Simulation summary

At the DFT-PBEsol level, a neutral missing sulfur atom in hexagonal copper indium sulfide [No. 194] (32-atom host supercell) shows a largest shift of a host atom of 1.170 Å. According to DFT-PBE, the neutral nitrogen interstitial in trigonal titanium cobalt germanide TiCoGe [No. 157] (27-atom host supercell) has a largest shift of a host atom of 0.268 Å. According to DFT-r2SCAN, the neutral boron interstitial in hexagonal zirconium titanium silicide Zr₃Ti₂Si₃ [No. 193] (32-atom host supercell) has a largest shift of a host atom of 0.038 Å. At the PBE+D3(BJ) level, the neutral oxygen interstitial in orthorhombic niobium tungsten molybdenum sulfide NbW₂MoS₈ [No. 25] (24-atom host supercell) shows a largest shift of a host atom of 0.133 Å. According to PBE+D3(BJ), a neutral H interstitial in InGa3Se3S [P3m1] (32-atom cell) has a largest shift of a host atom of 0.510 Å. At the DFT-r2SCAN level, a neutral Li interstitial in Tl3AsSe2S [Cm] (28-atom cell) shows a largest shift of a host atom of 1.080 Å. According to DFT-PBE, a neutral oxygen interstitial in monoclinic ScYSi₂O₇ [No. 5] (33-atom host supercell) has a largest shift of a host atom of 0.909 Å. According to DFT-PBE, a neutral indium interstitial in rhombohedral ordered In₀.₅Al₁.₅O₃ [No. 146] (40-atom host supercell) has a largest shift of a host atom of 0.480 Å.